First-principles data

HSE06 gives rhenium at an interstitial site (Re_i) in Si (charge 0, spin 1/2, about D2 symmetry, nucleus: Si with 4 Si at 2.35 to 2.36 Å, 4.5 Å from the atom with the most spin, mean of 4 alike, the lower in isotropic coupling's size of 2 such) (remark: sensitive to the k-mesh) an integrated spin magnetization in the atom's Voronoi volume of 0.005 electrons, an integrated s spin density inside the atomic PAW sphere of 0.001 electrons and a p-projected spin magnetization within the atom's PAW sphere of 0.001 electrons.